Computed values

crystal	symmetry	case	method	remark	result
Ti₂ZnGa₃	Cmmm	-	DFT (PBEsol)	-	density of states N(E) averaged over approximately EF ± 0.2 eV 0.441 states/eV per atom; arithmetic mean of the Voigt and Reuss shear moduli 78.75 GPa; Young's modulus (Voigt–Reuss–Hill average) 194.0 GPa; Hill-averaged Poisson ratio 0.232; speed of sound (longitudinal, polycrystalline) 5.727 km/s; speed of sound (shear waves, polycrystal) 3.384 km/s
Ti2MnRh2PdGa2	P-4m2	-	DFT (PBEsol)	-	density of states N(E) averaged over approximately EF ± 0.2 eV 0.340 states/eV per atom; arithmetic mean of the Voigt and Reuss shear moduli 82.11 GPa; Young's modulus (Voigt–Reuss–Hill average) 217.7 GPa; elastic stiffness c11 328.1 GPa; elastic stiffness c12 120.6 GPa; elastic stiffness c13 178.4 GPa
BaVMnP₂	I-4m2	under biaxial strain of -2.25% in the (001) plane	hybrid DFT (HSE06)	doubtful	calculated band gap Eg 0.00 eV
MnGeSe₄	P2/m	(100)-layered antiferromagnetic order	rev-vdW-DF2	-	theoretical density 5.684 g/cm^3; mean NN distance 2.478 Å